Simulation summary

* Sr4Al6O12S (space group I-43m), (321) slab: DFT (r2SCAN) (remark: may be polar) surface energy 1.34 J/m2
* NbCu2 (space group P6/mmm), (10-10) slab: DFT (r2SCAN) surface energy 2.54 J/m2
* ordered Mn3Ge0.5Si0.5 (space group P4/mmm), (001) slab: DFT (r2SCAN) surface energy 1.78 J/m2
* Ti3Pd5 (space group P4/mmm), (001) slab: DFT (r2SCAN) surface energy 1.95 J/m2